Relaxed structures from a DFT study of a C vacancy near the interface of SiO2 on 4H-SiC(1-100)

They can include metastable forms and reference structures, such as a clean host or a free molecule. Learned potentials proposed many of the starting structures, and made any amorphous part.

A periodic cell (C79H4O69Si112, charge -2), relaxed in r2SCAN:
264
Lattice="12.3112 0 0 0 10.0772 0 -0.1149 0.7693 25.09" pbc="T T T"
Si 7.611 5.14 0.193
Si 4.528 5.279 0.185
C 7.693 6.998 0.197
C 4.563 7.191 0.154
H 3.02 10.028 0.185
Si 1.461 5.314 0.332
C 1.438 7.205 0.273
Si 10.718 5.198 0.386
C 10.669 7.098 0.425
Si 6.158 7.782 1.034
Si 3.037 2.774 1.136
C 6.067 4.557 1.059
Si 3.033 7.772 1.14
C 6.227 9.636 1.09
Si 6.136 2.656 1.155
Si 9.187 2.729 1.207
Si 12.282 2.67 1.177
C 9.151 4.571 1.151
C 12.29 4.565 1.181
C 3.027 4.676 1.188
Si 12.218 7.795 1.231
C 3.036 9.638 1.212
Si 9.072 7.806 1.273
C 12.155 9.661 1.266
Si 8.162 10.077 1.719
Si 4.664 0.183 1.989
C 1.528 2.096 2.035
C 4.564 2.088 2.009
C 7.679 2.075 2.034
Si 1.471 0.203 2.054
C 10.762 2.146 2.092
Si 10.592 0.245 2.196
C 6.16 7.109 2.85
Si 6.13 5.208 2.87
Si 9.187 5.203 2.938
C 3.057 7.135 2.929
Si 3.054 5.248 2.951
Si 12.282 5.206 2.962
C 9.223 7.06 3.005
C 12.286 7.104 2.976
Si 1.521 2.703 3.819
Si 4.594 2.694 3.789
Si 7.675 2.663 3.775
Si 10.755 2.709 3.842
C 4.595 4.591 3.807
C 7.651 4.569 3.812
C 10.742 4.588 3.846
Si 1.52 7.749 3.83
Si 4.628 7.747 3.769
Si 7.688 7.747 3.805
C 1.521 9.635 3.838
C 4.63 9.63 3.788
C 7.743 9.598 3.79
C 1.519 4.595 3.851
Si 10.745 7.737 3.858
C 10.779 9.616 3.939
Si 6.202 0.165 4.626
Si -0.006 0.179 4.746
Si 3.084 0.178 4.68
Si 9.21 0.159 4.724
C -0.011 2.076 4.728
C 3.06 2.075 4.702
C 6.135 2.062 4.678
C 9.216 2.065 4.723
Si 1.516 5.222 5.618
Si 4.604 5.218 5.575
Si 7.67 5.214 5.576
Si 10.745 5.224 5.606
C 1.523 7.116 5.623
C 4.611 7.115 5.575
C 7.677 7.101 5.604
C 10.759 7.111 5.642
Si 6.143 2.686 6.436
Si -0.021 2.7 6.486
Si 3.059 2.696 6.465
Si 9.219 2.692 6.479
C -0.03 4.591 6.514
C 3.065 4.588 6.501
C 6.13 4.577 6.469
C 9.214 4.583 6.495
Si -0.019 7.74 6.513
Si 3.076 7.737 6.476
Si 6.153 7.74 6.462
Si 9.212 7.738 6.494
C -0.001 9.624 6.532
C 3.07 9.624 6.479
C 6.158 9.626 6.458
C 9.227 9.623 6.527
C 4.606 2.069 7.328
Si 4.619 10.25 7.332
C 1.514 2.073 7.37
C 7.676 2.069 7.36
C 10.763 2.08 7.407
Si 1.532 10.255 7.379
Si 7.685 10.251 7.363
Si 10.764 10.256 7.398
Si 6.134 5.215 8.226
Si -0.038 5.219 8.286
Si 3.067 5.215 8.278
Si 9.217 5.219 8.261
C -0.024 7.111 8.309
C 3.074 7.11 8.279
C 6.154 7.109 8.251
C 9.221 7.111 8.286
Si 1.502 2.69 9.128
Si 4.608 2.695 9.073
Si 7.674 2.698 9.116
C 7.665 4.586 9.107
Si 4.636 7.725 9.14
C 4.614 9.609 9.122
Si 10.762 2.704 9.184
C 1.503 4.58 9.162
C 4.62 4.585 9.175
C 10.738 4.597 9.223
Si 1.528 7.736 9.158
Si 7.685 7.74 9.153
Si 10.741 7.741 9.189
C 1.522 9.622 9.172
C 7.69 9.625 9.155
C 10.77 9.63 9.192
C 3.069 2.039 9.923
C 6.121 2.062 9.968
C 9.206 2.071 10.031
Si 3.08 10.219 10.009
Si 6.141 10.254 9.995
Si 9.226 10.264 10.048
C -0.002 2.09 10.118
Si -0.009 10.262 10.086
Si 7.657 5.226 10.847
Si 1.496 5.228 10.921
C 1.532 7.118 10.947
C 4.675 7.106 10.939
Si 4.659 5.212 10.979
Si 10.727 5.25 11.022
C 7.69 7.125 10.951
C 10.722 7.142 11.01
Si 3.049 2.691 11.614
Si 6.079 2.668 11.713
Si 9.218 2.679 11.797
C 3.046 4.579 11.755
C 9.13 4.555 11.786
Si 3.123 7.689 11.783
Si -0.018 7.755 11.819
Si 6.184 7.793 11.838
C 3.089 9.56 11.806
C 6.148 9.668 11.773
C 9.23 9.685 11.849
Si -0.005 2.745 11.927
C 6.216 4.541 11.867
C -0.034 4.641 11.938
Si 9.185 7.808 11.884
C -0.008 9.617 11.894
C 4.527 2.082 12.602
C 7.613 2.11 12.641
C 1.623 2.041 12.654
C 10.745 2.08 12.724
Si 1.579 10.214 12.689
Si 4.604 10.268 12.66
Si 7.658 10.321 12.678
Si 10.77 10.284 12.794
O 8.704 4.937 13.163
O 3.293 6.918 13.245
O -0.057 7.097 13.328
Si 7.159 4.441 13.526
Si 2.999 5.325 13.456
O 6.389 7.491 13.476
O 8.982 7.558 13.525
Si 0.093 5.497 13.617
H 10.677 2.471 13.748
O 7.317 2.829 13.898
O 2.131 2.509 13.96
Si 3.774 2.765 14.129
H 4.638 9.818 14.069
O 1.573 5.237 14.206
O 1.723 9.714 14.229
O 7.618 9.718 14.201
O 4.01 4.393 14.34
Si 7.662 8.088 14.346
O 10.823 9.822 14.374
O 11.392 5.08 14.808
O 6.647 5.114 14.873
O 4.201 2.073 15.502
O 2.789 7.739 15.75
Si 1.756 8.997 15.669
O 7.653 7.813 15.944
Si 11.186 9.41 15.901
O 0.233 8.514 15.973
Si 11.333 4.682 16.373
Si 6.105 5.161 16.39
O 11.017 3.096 16.469
O 5.067 6.409 16.469
O 9.953 8.683 16.621
O 11.527 0.619 16.801
Si 3.977 7.525 16.847
O 2.275 10.098 16.755
Si 4.19 2.839 16.928
O 5.481 3.784 16.971
O 2.95 3.863 17.101
O 0.444 4.933 17.147
O 10.116 5.459 17.079
O 4.615 9.026 17.107
O 7.413 5.276 17.282
Si 8.502 8.353 17.259
Si 11.697 2.034 17.486
O 0.936 2.429 17.726
Si 3.576 10.148 17.735
O 4.162 1.573 17.947
Si 1.53 3.935 17.854
Si 8.798 5.53 18.023
O 7.767 9.635 17.98
O 3.228 7.107 18.226
O 8.68 7.14 18.355
O 11.03 2.133 18.942
O 8.905 4.347 19.139
O 3.164 9.594 19.199
O 1.809 4.346 19.385
Si 8.005 10.202 19.527
Si 3.318 8.013 19.576
O 9.58 9.792 19.637
O 7.881 1.79 19.783
O 4.812 7.775 20.123
Si 8.549 3.253 20.33
O 11.684 8.172 20.35
Si 11.273 2.164 20.55
O 2.069 7.61 20.489
O 6.988 9.318 20.483
Si 10.657 9.379 20.775
Si 1.199 4.354 20.891
O 0.195 3.091 21.004
O 11.526 0.649 21.061
O 9.898 2.799 21.105
O 0.37 5.746 21.054
Si 0.59 7.355 21.098
Si 6.075 8.075 21.098
O 6.899 6.686 21.264
O 7.772 4.21 21.407
O 2.423 4.161 21.955
O 9.663 8.993 21.967
Si 7.788 5.661 22.185
O 9.214 6.465 22.355
O 5.393 8.355 22.52
O 0.577 7.904 22.594
Si 9.345 7.925 23.115
O 2.848 9.012 23.146
Si 2.731 4.521 23.517
O 7.535 1.06 23.626
Si 4.399 8.959 23.637
O 7.303 5.42 23.709
Si 1.32 8.82 23.695
O 0.601 10.294 23.722
O 4.882 10.523 23.707
O 4.089 5.416 23.755
O 1.451 5.45 23.91
O 7.959 8.261 23.92
O 10.307 0.849 24.09
H 10.678 5.565 24.061
O 10.623 8.145 24.084
Si 6.132 1.129 24.507
Si 8.824 1.369 24.636
O 2.83 3.264 24.571
Si 11.836 1.034 24.653
O 5.892 2.735 24.749
O 9.07 3.012 24.722
O 12.159 2.651 24.791

A periodic cell (C79H4O69Si112, charge -1, net moment 1 μB), relaxed in r2SCAN:
264
Lattice="12.3112 0 0 0 10.0772 0 -0.1149 0.7693 25.09" pbc="T T T"
C 7.732 6.984 0.13
C 4.604 7.193 0.149
Si 7.621 5.106 0.152
Si 4.533 5.28 0.169
C 1.498 7.184 0.235
H 3.039 10.04 0.195
Si 10.761 5.078 0.318
Si 1.482 5.295 0.309
C 10.771 6.954 0.301
C 6.069 4.565 1.042
Si 6.18 7.765 1.036
Si 9.222 7.799 0.977
Si 6.099 2.686 1.146
Si 3.03 2.779 1.129
C 9.156 4.485 1.086
Si 3.06 7.767 1.125
Si 9.187 2.621 1.243
Si 12.299 2.644 1.171
C 0.006 4.525 1.172
C 3.038 4.676 1.18
Si 12.268 7.752 1.163
C 3.048 9.63 1.215
C 6.158 9.644 1.213
C 12.252 9.627 1.248
Si 4.598 0.198 2.04
C 1.536 2.081 2.038
C 4.551 2.097 2.009
Si 1.503 0.188 2.06
Si 10.706 0.243 2.123
Si 7.699 0.261 2.091
C 7.603 2.141 2.116
C 10.778 2.128 2.121
C 6.153 7.118 2.842
C 9.213 7.17 2.842
Si 6.118 5.223 2.861
Si 9.185 5.237 2.855
Si 12.284 5.207 2.937
Si 3.05 5.256 2.941
C 3.058 7.144 2.917
C 12.287 7.104 2.93
Si 1.516 2.713 3.815
Si 4.577 2.716 3.796
Si 7.65 2.741 3.843
Si 10.751 2.735 3.849
C 1.515 4.603 3.839
C 4.591 4.607 3.801
C 7.659 4.628 3.793
C 10.722 4.623 3.81
Si 1.512 7.755 3.814
Si 4.612 7.76 3.773
Si 7.683 7.757 3.761
Si 10.738 7.753 3.792
C 1.508 9.641 3.842
C 4.597 9.647 3.823
C 7.686 9.639 3.847
C 10.738 9.634 3.875
Si 3.053 0.191 4.707
Si 6.137 0.201 4.699
Si 9.209 0.199 4.733
Si 12.282 0.198 4.723
C -0.023 2.097 4.726
C 3.048 2.089 4.705
C 6.114 2.096 4.705
C 9.204 2.099 4.726
Si 1.507 5.236 5.608
Si 4.594 5.237 5.574
Si 10.734 5.249 5.582
Si 7.668 5.252 5.57
C 1.512 7.13 5.604
C 4.603 7.133 5.569
C 7.679 7.141 5.565
C 10.742 7.136 5.589
Si 3.045 2.716 6.47
Si 6.125 2.718 6.461
Si 9.21 2.721 6.491
Si 12.28 2.721 6.487
C 3.055 4.606 6.493
C 6.127 4.607 6.46
C 9.206 4.612 6.48
C 12.267 4.611 6.495
Si 3.061 7.752 6.474
Si 6.143 7.759 6.456
Si 9.21 7.762 6.475
Si 12.277 7.756 6.487
C -0.026 9.643 6.506
C 3.05 9.641 6.49
C 6.136 9.645 6.482
C 9.215 9.649 6.511
C 4.59 2.09 7.335
C 1.5 2.091 7.366
C 7.665 2.094 7.36
C 10.752 2.102 7.403
Si 1.509 10.273 7.377
Si 4.594 10.27 7.353
Si 7.674 10.277 7.371
Si 10.753 10.279 7.396
Si 6.126 5.237 8.226
C 6.149 7.129 8.236
Si 3.056 5.233 8.276
Si 9.21 5.242 8.256
Si 12.262 5.238 8.275
C -0.038 7.13 8.283
C 3.063 7.127 8.269
C 9.213 7.135 8.262
Si 1.489 2.708 9.129
Si 4.595 2.715 9.081
Si 7.665 2.719 9.123
C 7.658 4.607 9.099
Si 4.626 7.742 9.135
Si 1.514 7.753 9.149
Si 7.678 7.76 9.145
C 4.6 9.626 9.126
C 7.682 9.645 9.149
Si 10.752 2.724 9.186
C 1.49 4.599 9.15
C 4.611 4.604 9.166
C 10.728 4.617 9.212
Si 10.732 7.76 9.178
C 1.504 9.639 9.162
C 10.758 9.649 9.181
C 3.055 2.057 9.92
C 6.111 2.08 9.965
C 9.197 2.09 10.027
Si 3.063 10.236 10.009
Si 6.131 10.273 9.997
Si 9.218 10.283 10.048
C -0.013 2.107 10.114
Si -0.022 10.28 10.086
Si 7.65 5.244 10.843
Si 1.485 5.244 10.915
C 1.519 7.135 10.933
C 4.667 7.122 10.927
C 7.683 7.142 10.935
Si 4.65 5.228 10.977
Si 10.72 5.267 11.016
C 10.714 7.159 10.993
Si 3.038 2.707 11.614
Si 6.069 2.683 11.715
C 3.036 4.595 11.746
Si 9.211 2.694 11.797
C 9.123 4.57 11.777
Si 3.113 7.705 11.773
Si -0.029 7.77 11.811
Si 6.176 7.808 11.829
C 3.076 9.576 11.798
C 6.14 9.683 11.768
C 9.222 9.701 11.842
Si -0.015 2.761 11.928
C 6.209 4.557 11.859
C -0.044 4.657 11.928
Si 9.178 7.824 11.872
C -0.018 9.633 11.887
C 4.517 2.097 12.597
C 7.605 2.122 12.636
C 1.612 2.057 12.652
C 10.736 2.094 12.722
Si 1.569 10.229 12.689
Si 4.593 10.283 12.656
Si 7.65 10.333 12.678
Si 10.762 10.297 12.794
O 8.699 4.95 13.152
O 3.286 6.933 13.23
O 12.236 7.109 13.316
Si 7.154 4.454 13.52
Si 2.992 5.342 13.45
O 6.385 7.497 13.459
O 8.978 7.565 13.507
Si 0.082 5.51 13.614
H 10.668 2.485 13.747
O 7.309 2.842 13.89
O 2.121 2.528 13.955
Si 3.765 2.78 14.128
H 4.628 9.827 14.062
O 1.565 5.256 14.196
O 1.722 9.728 14.224
O 7.612 9.72 14.194
O 4.003 4.408 14.33
Si 7.658 8.088 14.335
O 10.821 9.828 14.368
O 11.386 5.076 14.8
O 6.642 5.127 14.862
O 4.197 2.079 15.493
O 2.799 7.745 15.729
Si 1.761 9 15.662
O 7.654 7.797 15.926
Si 11.189 9.401 15.892
O 0.239 8.51 15.955
Si 11.335 4.671 16.366
Si 6.108 5.162 16.382
O 11.021 3.083 16.461
O 5.078 6.415 16.452
O 9.96 8.654 16.597
O 11.52 0.603 16.803
Si 3.989 7.531 16.824
O 2.278 10.095 16.754
Si 4.194 2.84 16.923
O 5.484 3.786 16.959
O 2.954 3.864 17.096
O 0.448 4.924 17.135
O 10.121 5.445 17.077
O 4.625 9.031 17.088
Si 8.511 8.33 17.238
O 7.42 5.266 17.267
Si 11.702 2.022 17.478
O 0.943 2.417 17.706
Si 3.586 10.148 17.726
Si 1.53 3.924 17.841
O 4.167 1.573 17.939
Si 8.802 5.515 18.015
O 7.777 9.614 17.952
O 3.246 7.104 18.202
O 8.684 7.126 18.345
O 11.048 2.123 18.94
O 8.9 4.331 19.132
O 3.186 9.586 19.193
O 1.802 4.327 19.377
Si 8.029 10.172 19.493
Si 3.344 8.003 19.554
O 9.61 9.778 19.595
O 7.892 1.754 19.755
O 4.835 7.761 20.111
Si 8.548 3.215 20.3
O 11.727 8.162 20.321
Si 11.274 2.148 20.55
O 2.106 7.578 20.468
O 7.029 9.28 20.461
Si 10.677 9.352 20.736
Si 1.201 4.334 20.883
O 0.195 3.075 21.019
O 9.894 2.784 21.092
O 0.39 5.735 21.062
Si 0.626 7.343 21.072
Si 6.109 8.044 21.069
O 11.517 10.708 21.07
O 6.899 6.635 21.241
O 7.723 4.13 21.38
O 2.437 4.136 21.942
O 9.666 8.895 21.892
Si 7.776 5.584 22.137
O 9.235 6.331 22.262
O 5.456 8.347 22.504
O 0.643 7.916 22.562
Si 9.373 7.792 23.008
O 2.933 9.002 23.119
Si 2.743 4.504 23.494
Si 4.472 8.944 23.62
O 4.094 5.414 23.746
O 7.317 5.359 23.685
Si 1.405 8.811 23.655
O 0.744 10.308 23.712
O 7.963 8.077 23.8
O 4.983 10.495 23.762
O 1.458 5.421 23.897
H 10.716 5.359 24.019
O 10.677 7.963 23.953
O 10.449 10.73 24.114
O 7.672 10.754 24.061
Si 11.943 0.996 24.632
Si 6.203 1.072 24.616
O 2.856 3.258 24.568
O 12.176 2.627 24.789
O 6.001 2.694 24.769
Si 9.048 0.778 25.043
O 9.074 2.509 24.983

A periodic cell (C79H4O69Si112, charge -1, net moment 1 μB), relaxed in r2SCAN:
264
Lattice="12.3112 0 0 0 10.0772 0 -0.1149 0.7693 25.09" pbc="T T T"
C 4.589 7.2 0.149
Si 7.632 5.183 0.207
Si 4.527 5.286 0.177
C 7.763 7.077 0.23
H 3.014 10.025 0.185
Si 1.467 5.285 0.328
C 1.469 7.176 0.266
Si 10.74 5.152 0.372
C 10.739 7.038 0.406
Si 6.172 7.791 1.041
Si 6.098 2.697 1.146
Si 3.023 2.773 1.128
C 6.073 4.587 1.055
Si 3.048 7.762 1.138
C 6.183 9.661 1.107
Si 12.268 2.624 1.168
Si 9.173 2.732 1.211
C 12.293 4.521 1.183
C 9.158 4.568 1.156
C 3.032 4.67 1.186
Si 12.267 7.751 1.227
C 3.035 9.629 1.21
Si 9.227 7.807 1.29
C 12.203 9.616 1.268
Si 7.898 0.191 1.8
Si 4.622 0.197 2.006
C 1.52 2.077 2.031
C 4.549 2.099 2.008
Si 1.485 0.185 2.062
C 7.636 2.114 2.053
C 10.723 2.065 2.072
Si 10.639 0.119 2.173
C 6.163 7.12 2.848
Si 6.124 5.22 2.874
Si 9.192 5.2 2.94
C 3.063 7.13 2.926
Si 3.053 5.243 2.95
Si 12.286 5.181 2.961
C 9.234 7.062 3.008
C 12.294 7.081 2.977
C 7.738 9.624 3.738
Si 1.517 2.694 3.816
Si 4.582 2.702 3.794
Si 7.659 2.691 3.807
Si 10.743 2.68 3.831
C 1.521 4.583 3.849
C 4.595 4.595 3.807
C 7.649 4.583 3.811
C 10.74 4.566 3.835
Si 1.525 7.737 3.836
Si 4.623 7.748 3.775
Si 7.69 7.747 3.793
C 1.521 9.624 3.841
C 4.62 9.634 3.791
Si 10.759 7.714 3.874
C 10.772 9.596 3.933
Si 6.182 0.177 4.634
Si -0.006 0.17 4.745
Si 3.075 0.175 4.693
Si 9.212 0.164 4.721
C -0.02 2.066 4.717
C 3.054 2.072 4.701
C 6.124 2.07 4.683
C 9.204 2.065 4.72
Si 1.516 5.215 5.62
Si 4.601 5.22 5.58
Si 7.669 5.223 5.58
Si 10.748 5.209 5.606
C 1.526 7.109 5.622
C 4.612 7.117 5.573
C 7.679 7.117 5.589
C 10.764 7.096 5.644
Si 6.138 2.692 6.447
C 6.161 9.628 6.447
Si -0.025 2.694 6.484
Si 3.055 2.695 6.469
Si 9.215 2.693 6.485
C -0.03 4.583 6.51
C 3.065 4.587 6.5
C 6.131 4.583 6.467
C 9.211 4.584 6.49
Si -0.016 7.732 6.517
Si 3.075 7.734 6.482
Si 6.151 7.742 6.463
Si 9.216 7.735 6.494
C -0.006 9.618 6.525
C 3.067 9.622 6.481
C 9.221 9.621 6.51
C 4.602 2.07 7.327
Si 4.616 10.252 7.334
C 1.51 2.07 7.365
C 7.673 2.07 7.358
C 10.759 2.078 7.402
Si 1.528 10.252 7.382
Si 7.684 10.253 7.364
Si 10.761 10.255 7.395
Si 6.133 5.217 8.23
C 6.156 7.111 8.245
Si -0.038 5.215 8.287
Si 3.066 5.214 8.282
Si 9.217 5.219 8.264
C -0.023 7.108 8.306
C 3.075 7.109 8.277
C 9.22 7.112 8.279
Si 1.499 2.689 9.129
Si 4.606 2.695 9.078
Si 7.673 2.699 9.12
C 7.664 4.587 9.105
Si 4.636 7.725 9.141
C 4.615 9.609 9.117
C 7.689 9.626 9.148
Si 10.761 2.704 9.186
C 1.502 4.579 9.159
C 4.62 4.585 9.172
C 10.737 4.596 9.219
Si 1.528 7.734 9.161
Si 7.685 7.74 9.154
Si 10.74 7.739 9.189
C 1.519 9.621 9.167
C 10.767 9.629 9.183
C 3.066 2.039 9.919
C 6.12 2.062 9.965
C 9.205 2.071 10.028
Si 3.079 10.219 10.008
Si 6.141 10.255 9.995
Si 9.226 10.265 10.048
C -0.004 2.09 10.115
Si -0.011 10.262 10.086
Si 7.657 5.227 10.848
Si 1.495 5.227 10.922
C 1.531 7.118 10.944
C 4.676 7.106 10.936
C 7.69 7.126 10.946
Si 4.659 5.212 10.982
Si 10.728 5.25 11.023
C 10.722 7.142 11.006
Si 3.048 2.691 11.614
Si 6.078 2.669 11.715
Si 9.219 2.679 11.797
C 3.045 4.579 11.752
C 9.13 4.555 11.783
Si 3.123 7.689 11.782
Si -0.019 7.756 11.817
Si 6.184 7.794 11.838
C 3.088 9.561 11.8
C 6.148 9.668 11.768
C 9.229 9.686 11.844
Si -0.005 2.746 11.93
C 6.216 4.543 11.865
C -0.035 4.642 11.936
Si 9.184 7.809 11.884
C -0.01 9.618 11.888
C 4.527 2.082 12.597
C 7.613 2.111 12.638
C 1.623 2.041 12.653
C 10.744 2.08 12.722
Si 1.578 10.214 12.688
Si 4.604 10.269 12.658
Si 7.658 10.323 12.677
Si 10.77 10.284 12.793
O 8.706 4.938 13.158
O 3.294 6.918 13.241
O -0.058 7.099 13.323
Si 7.161 4.442 13.528
Si 3 5.326 13.456
O 6.39 7.492 13.473
O 8.981 7.558 13.522
Si 0.092 5.5 13.619
H 10.675 2.471 13.747
O 7.317 2.829 13.894
O 2.134 2.51 13.957
Si 3.778 2.765 14.128
H 4.637 9.815 14.065
O 1.573 5.237 14.203
O 1.724 9.71 14.223
O 7.617 9.719 14.197
O 4.014 4.394 14.333
Si 7.662 8.09 14.346
O 10.822 9.818 14.369
O 11.389 5.089 14.808
O 6.653 5.117 14.873
O 4.215 2.072 15.496
O 2.789 7.74 15.749
Si 1.757 8.998 15.668
O 7.653 7.821 15.944
Si 11.187 9.414 15.898
O 0.233 8.518 15.971
Si 11.332 4.693 16.374
Si 6.108 5.165 16.39
O 11.012 3.107 16.469
O 5.072 6.414 16.461
O 9.953 8.692 16.622
O 2.276 10.104 16.749
O 11.528 0.629 16.788
Si 3.982 7.529 16.841
Si 4.196 2.841 16.921
O 5.483 3.79 16.972
O 2.948 3.858 17.076
O 0.447 4.941 17.143
O 10.119 5.471 17.087
O 4.618 9.03 17.102
O 7.416 5.282 17.284
Si 8.502 8.365 17.258
Si 11.693 2.041 17.479
O 0.93 2.436 17.729
Si 3.579 10.154 17.727
Si 1.534 3.938 17.839
O 4.164 1.578 17.943
Si 8.799 5.545 18.025
O 7.771 9.651 17.98
O 3.241 7.107 18.225
O 8.676 7.154 18.359
O 11.018 2.131 18.934
O 8.903 4.372 19.154
O 3.167 9.599 19.194
O 1.834 4.351 19.369
Si 8.01 10.219 19.523
Si 3.321 8.021 19.568
O 9.581 9.797 19.643
O 7.891 1.806 19.796
O 4.811 7.787 20.137
Si 8.56 3.271 20.337
O 11.688 8.179 20.356
Si 11.279 2.175 20.536
O 2.073 7.617 20.484
O 6.994 9.337 20.485
Si 10.667 9.392 20.771
Si 1.213 4.352 20.866
O 0.211 3.09 20.984
O 0.376 5.74 21.031
O 11.53 0.663 21.064
O 9.912 2.817 21.109
Si 0.595 7.347 21.081
Si 6.082 8.095 21.091
O 6.906 6.707 21.272
O 7.787 4.222 21.434
O 2.433 4.161 21.943
O 9.688 9.024 21.987
Si 7.799 5.684 22.184
O 9.228 6.483 22.353
O 5.416 8.39 22.525
O 0.588 7.862 22.593
Si 9.372 7.936 23.112
O 2.844 9.007 23.147
Si 2.733 4.513 23.501
Si 4.395 8.961 23.626
O 7.513 1.015 23.683
O 7.317 5.484 23.725
Si 1.316 8.789 23.683
O 0.559 10.25 23.709
O 4.844 10.538 23.724
O 4.086 5.419 23.754
O 1.446 5.425 23.909
O 7.997 8.285 23.939
H 10.673 5.501 24.051
O 10.66 8.118 24.078
O 10.25 0.792 24.232
Si 6.087 1.145 24.509
O 2.836 3.259 24.565
Si 11.828 0.989 24.668
Si 8.772 1.367 24.697
O 5.887 2.754 24.748
O 9.025 3.002 24.733
O 12.14 2.607 24.782
